DFT results

When S migration by the interstitial mechanism in Ni2Al3 in P-3m1 (at rest S takes a site of Ni and pushes that atom out, in the slowest direction, along [001]) is calculated with RPBE + harmonic transition-state theory on rescaled r²SCAN geometries and vibrations (remark: not checked against measurements; the lowest interstitial has a host atom off its site, which may take a high barrier to reach; in the undisturbed crystal it would dissolve less, bind to vacancies more strongly and perhaps move faster; one saddle of the network is mostly a move of host atoms, with an assumed prefactor; reaching this path from the most stable site may cost more), the log10 diffusivity (m²/s, T = 100 °C) is -39.3, the log10 diffusivity (m²/s, T = 400 °C) is -24.4, the log10 diffusivity (m²/s, T = 800 °C) is -17.6, the Arrhenius activation energy E_a of diffusion at 400 °C is 2.46 eV and the log10 of the diffusion pre-exponential factor D_0 (m²/s) at 400 °C is -6.1.